{"compound": "C40 CrSi2", "space_group": "No. 180", "system": "ε_biax = -0.5% in the (0001) plane", "method": "HSE06", "calculated E_g (direct) [eV]": 1.661, "measured": "unstrained CrSi2 (P6222): smallest direct gap = 0.67 eV (optical absorption)"}
{"compound": "PdNiTe4", "space_group": "No. 10", "system": "sheared by +4.5% between the [001] and [010] axes", "method": "HSE06+D3(BJ)", "calculated VBM–CBM gap [eV]": 0.00}
{"compound": "M'-type GdTaO4", "system": "sheared by +3% between the [010] and [100] axes", "method": "OFR2", "largest atomic spin magnetic moment [μB]": 6.649}
{"compound": "CdHe2HfF6", "space_group": "No. 225", "method": "HSE06", "incompressibility [GPa]": 70}
{"compound": "BaSrNi4", "space_group": "Immm", "method": "BEEF-vdW", "formation energy per atom [eV atom⁻¹]": -0.03}
{"compound": "KRbLi2I4", "space_group": "No. 38", "method": "PET-MAD-S 1.6 (machine-learned potential)", "average volume per atom [Å^3/atom]": 38.6}
{"compound": "Zn4S3Se", "space_group": "No. 38", "method": "DD-RSH-CAM", "calculated E_g (direct) [eV]": 3.552}
{"compound": "Cd3In2O6", "space_group": "R3m", "system": "on the lattice of Mg3In2O6", "method": "r2SCAN", "calculated VBM–CBM gap [eV]": 0.59}